Calculated properties

- LaLuAl2O6 in #121, biaxially strained by +2% in the (001) plane, cell otherwise fixed: PBEsol electron effective mass 0.77 m₀
- Y2Bi2Se3Te3 in #8, -4.5% (100) biaxial strain: PBE+D3(BJ) electron effective mass 0.58 m₀
- Hf2S3Se in #156, applied [0001]–[11-20] shear of +2.25%: PBE+D3(BJ) (remark: doubtful) electron effective mass 0.59 m₀
- RbPbI2Br in Pmmm, at 1.5 GPa: r2SCAN electron effective mass 0.25 m₀
- Mg4ZrSnO8 in #216: PBE+U electron effective mass 0.32 m₀
- collinsite (Ca2MgH4P2O10), biaxially strained by +2% in the (001) plane, cell otherwise fixed: PBEsol electron effective mass 0.47 m₀
- rock-salt PbSe in Fm-3m, +0.8% biaxial strain in the (001) plane: PW91 electron effective mass 0.13 m₀; vs expt.: unstrained PbSe (Fm-3m): electron mass 0.07 m_e (300 K)
- HfTi2SiO8 in #47, external pressure of 2.5 GPa: r2SCAN electron effective mass 1.03 m₀
- lead monotelluride in #194: r2SCAN (remark: doubtful) electron effective mass 1.09 m₀; vs expt.: PbTe (Fm-3m): electron mass 0.22 m_e (300 K)
- rubidium hexachloropalladate(IV) in #225, fixed Cs2PdCl6 cell: r2SCAN electron effective mass 1.13 m₀
- cubic lanthanum aluminium oxide: PBE electron effective mass 0.58 m₀
- magnesium tin nitride in #166: PBEsol electron effective mass 0.17 m₀
- Ag2InAlO4 in #1: PBE electron effective mass 0.36 m₀
- rhombohedral germanium(II) telluride, +0.75% (0001) biaxial strain: revPBE electron effective mass 0.26 m₀
- NaLi3C2O6 in C2/m, at 4 GPa: GLLB-SC electron effective mass 2.17 m₀
- ilmenite-type MnGeO3 in R-3, at 15 GPa: LAK electron effective mass 0.36 m₀
- ScZnInO4 in #160, applied [0001]–[1-100] shear of +4.5%: PBE electron effective mass 0.26 m₀
- MgCdZnO3 in P3m1: PBEsol electron effective mass 0.14 m₀
- SnSi3O8 in #12, -1% (010) biaxial strain: r2SCAN electron effective mass 0.40 m₀
- ZnSiO3 in Imm2, +2.4% biaxial strain in the (100) plane, other dimensions held: PBEsol electron effective mass 0.30 m₀
- Cd2SnGeO6 in R3: PBEsol electron effective mass 0.13 m₀
- GaScBN3 in #156, fixed GaAlBN3 cell: PBE electron effective mass 0.78 m₀
- α-calcium pentafluoroaluminate: PBE+D3(BJ) electron effective mass 0.57 m₀
- Pb3PtS8 in #166: PBE (remark: doubtful: the gap is so narrow that the bands may be inverted) electron effective mass 0.74 m₀